Simulation summary

Within GFN1-xTB (tight binding), GaAl2P3 (No. 119) is found to have a compression modulus of 68 GPa.